DFT results

adsorbed CH<sub>3</sub>CHNCH<sub>3</sub> on Cu(111) was studied in optB88-vdW//rev-vdW-DF2 (remark: the same calculation in rev-vdW-DF2 missed its lab check on binding energies), where its G<sub>ads</sub> (harmonic), 10 Pa, 200 °C equals 0.43 eV, its G<sub>ads</sub> (harmonic), 10 Pa, 300 °C equals 0.67 eV and its G<sub>ads</sub> (harmonic), 10 Pa, 400 °C equals 0.91 eV.
An H atom (neighbours Ga at 1.59 Å (which has 3 O), Ga at 2.18 Å (4 O), In at 2.37 Å (5 O); nearest O at 2.50 and 2.73 Å) at an O vacancy holding one H (charge -1; as H on metal; the missing O was bonded to 1 In, 2 Ga and 1 Zn; nearest metals Ga at 1.9 Å, Ga at 2.2 Å, In at 2.3 Å, Ga at 2.9 Å and Zn at 3.0 Å) in amorphous InGaZnO<sub>4</sub> with a low mass density of 4.75 g cm⁻³ was studied in HSE06 on r2SCAN geometries (remark: such values missed their lab check, which had only other elements; a learned potential made the glass; metals trap two of the electrons, and in HSE06 such forms are almost never as stable as charge +1), where its ²H QCC (C_Q) equals 0.076 MHz and its electric field gradient asymmetry parameter equals 0.23.
Within r2SCAN+rVV10, the reaction Hf* + 4 Cl* + 2 CH3OH(g) → Hf vacancy + HfCl2(OCH3)2(g) + 2 HCl(g) at a top Hf atom (originally bonded to 4 O and 3 Cl) on chlorinated monoclinic HfO2(-111), with 9.2 Cl per nm² (1.31 nm² cell) (remark: this method missed its lab check on which materials etch; includes the strain of a crowded layer; may include a rearrangement of the surface) is found to have an energy change of the overall reaction per etched atom of 1.76 eV.
An F atom (bonded to Si of the surface; one of 3 alike) of reacted ClF3 (split into Cl (on Si) and 3 × F (on Si)) on clean Si(100)-p(2×2) with buckled dimers (coverage 0.85 per nm²) was studied in r2SCAN+rVV10 (remark: other products may be lower), where its F(adsorbate)-Si(surface) bond distance equals 1.61 Å and its z coordinate relative to the highest non-hydrogen atom of the slab without adsorbate equals 1.2 Å.
SiH<sub>3</sub>N(CH<sub>3</sub>)<sub>2</sub> on tetragonal WSi<sub>2</sub>(112) with Si termination was studied in detailed balance with unit sticking on optB88-vdW//rev-vdW-DF2 (remark: the same calculation in rev-vdW-DF2 missed its lab check on binding energies), where its log10 k<sub>des</sub>(200 °C) in s⁻¹ equals 4.8, its log10 k<sub>des</sub>(300 °C) in s⁻¹ equals 7.0 and its log10 k<sub>des</sub>(400 °C) in s⁻¹ equals 8.6.
[Fe(NH<sub>3</sub>)<sub>4</sub>(H<sub>2</sub>O)<sub>2</sub>]²⁺(aq) + NH<sub>3</sub>(aq) ⇌ [Fe(NH<sub>3</sub>)<sub>5</sub>(H<sub>2</sub>O)]²⁺(aq) + H<sub>2</sub>O was studied in PBE0-D3(BJ)/SMD//B3LYP-D4 with 12 explicit outer waters (remark: the same calculation in ωB97M-V/SMD missed its lab check; the method's mean absolute error on like measurements is 2.2 log units; a species may have a lower form), where its log10 of the complex formation constant at 25 °C equals -0.1.
Within DFT (LDA), a parallel bilayer of WS2 in AbA BcB stacking (at +1% biaxial strain, sites lettered from the bottom, anions in capitals) (remark: not checked against measurements) is found to have a vertical separation between the closest atomic planes of neighboring layers of 2.917 Å, a change in electrostatic potential from the bottom vacuum to the top vacuum of -85.1 mV, a rigid-layer shear (C) mode frequency of 19.9 cm⁻¹, a wavenumber of the rigid-layer breathing mode of 30.1 cm⁻¹, an energy splitting of the two highest occupied bands at K of 97 meV and a mean on-site electrostatic potential of the top layer with respect to that of the bottom layer of -84.0 mV.
Within CCSD(T)//ωB97X-D3(BJ), dissociative electron ionisation of an isolated HfCl<sub>2</sub>(OH) molecule into HfCl(OH)⁺, atomic chlorine and 2 outgoing electrons (remark: not checked against measurements) is found to have a reaction threshold energy from thermochemistry at 0 K of 12.22 eV.
Within binary-encounter-Bethe (BEB) theory on Hartree-Fock orbitals with an ωB97M-V threshold, gaseous AlMe2(NHMe) (name: dimethyl(methylamido)aluminium) (remark: not checked against measurements) is found to have a Maxwell-averaged electron ionisation rate coefficient ⟨σv⟩ at T<sub>e</sub> = 2 eV of 4e-16 m³/s, a Maxwell-averaged electron ionisation rate coefficient ⟨σv⟩ at T<sub>e</sub> = 3 eV of 3.1e-15 m³/s, a Maxwell-averaged electron ionisation rate coefficient ⟨σv⟩ at T<sub>e</sub> = 5 eV of 1.9e-14 m³/s and a Maxwell-averaged electron ionisation rate coefficient ⟨σv⟩ at T<sub>e</sub> = 10 eV of 1e-13 m³/s.
the aqueous cleavage of the Si-O bond of Si(CH3)2(CH2OC(O)(C(CH3)(=CH2)))-OCH3 by acid hydrolysis with H3O⁺ (3 further explicit waters, etchant at 1 mol/L, associative path) was studied in ωB97M-V/C-PCM//B3LYP-D4 (remark: this method missed its lab check), where its ΔG<sub>RC</sub> relative to isolated reactants (T = 25 °C) equals 22.0 kJ mol⁻¹, its G(TS1) − G(separated reactants) for Si–O bond formation with H transfer at 25 °C equals 59.2 kJ mol⁻¹, its ΔG(separated reactants → intermediate adduct) at 25 °C equals 55.8 kJ mol⁻¹, its relative Gibbs energy of TS2 (Si-O cleavage and H transfer, 25 °C, separated reactants = 0) equals 63.6 kJ mol⁻¹ and its ΔG(separated reactants → product complex) at 25 °C equals 15.5 kJ mol⁻¹.
H interstitial near the amorphous Al<sub>2</sub>O<sub>3</sub>/amorphous InGaZnO<sub>4</sub> interface (5.2 Å into the amorphous Al2O3 from interface 2, bonded to 1 O at charge +1, bonded to 3 Al at charge -1, Fermi level at the VBM of amorphous InGaZnO4, against H2 molecules) was studied in DFT-HSE06 (remark: one site in one model; not checked against measurements), where its ΔE<sub>f</sub>, charge state +1 equals -3.10 eV and its ΔE<sub>f</sub>, charge state 0 equals 2.52 eV.
Within r2SCAN+rVV10//rev-vdW-DF2, NH<sub>3</sub> on HfN(100) with mixed Hf/N termination (1.03 nm² cell) (remark: not checked against measurements; the program warned about an electronic state) is found to have an adsorption energy per adsorbate averaged over the adlayer, 6.8 per square nanometre, negative if bound of -1.10 eV, an adsorption energy per adsorbate averaged over the adlayer, 7.8 per square nanometre, negative if bound of -1.06 eV, an adsorption energy per adsorbate averaged over the adlayer, 8.8 per square nanometre, negative if bound of -0.98 eV and an adsorption energy per adsorbate averaged over the adlayer, 9.7 per square nanometre, negative if bound of -0.90 eV.
dissociative electron attachment to gas-phase MgH(NH<sub>2</sub>) yielding Mg(NH<sub>2</sub>)⁻ + H was studied in r2SCAN-D4//ωB97X-D3(BJ) (remark: not checked against measurements), where its reaction threshold energy from thermochemistry at 0 K equals 1.94 eV.
Interstitial Ti in h-BN (space group P63/mmc) was studied in r2SCAN+rVV10 with HSE06 band edges (remark: a lower state may be missing), where its highest stable charge state equals 2 e and its lower end of the stable charge-state range equals -1 e.
Within DD-r2SCAN, Ir on Si's site in alpha-quartz SiO2 (space group P3221) (net spin 0 μB at charge +1 and 1 μB at charge 0, in a metastable form at charge 0) (remark: a lower electronic state was found; the carrier changes its orbital on the way; such barriers missed their lab check, and real ones can be far lower) is found to have an E<sub>b</sub>,p (classical, CC diagram, q = 0 before capture) of 1.80 eV and a ΔE<sub>b</sub> for h⁺ capture (Marcus), initial charge state 0 of 0.84 eV.
the reaction Mo(NO)* → Mo* + NO* on Mo(321) was studied in RPBE//rev-vdW-DF2 (remark: a ligand is bound by another atom than usual), where its E<sub>a</sub> from the adsorbed reactant equals 0.53 eV.